| Compound | Symmetry | Case | Theory | Density of states N(E) averaged over approximately EF ± 0.4 eV [states/eV per atom] |
|---|---|---|---|---|
| Y2CrFe | R3m | Ni substituting for Cr, 1 in 7 | HSE06 hybrid DFT | 0.625 |